Calculated properties

| Compound | Case | Theory | Remark | Removal energy of the most easily removed site found, with surface species providing any ligands [eV] |
|---|---|---|---|---|
| Si(100)(2×1)-H (one H atop each dimer atom) with 1.7 I per nm² substituted for H | removal of one surface atom as SiI(g), 1.18 nm² supercell | r2SCAN+rVV10 | not checked against measurements; an upper bound | 6.41 |